DFT results

* ordered Ge$_{0.5}$Si$_{0.5}$O$_{2}$(0 1 0) slab (Pc), 14.1 Å thick film: PBEsol EA 5.0 eV
* ordered Mg$_{0.75}$Zn$_{0.25}$O (Pm$\bar{3}$m): LAK calculated largest spacing between adjacent energy levels near the Fermi level 3.247 eV, calculated energy gap between occupied and unoccupied states 3.247 eV